- ThBi [P63/mmc]: SOGGA11 E$_{form}$ -0.5 eV per atom
- Al7 As4 Sb3 [No. 146]: r2SCAN E$_{form}$ -0.5 eV per atom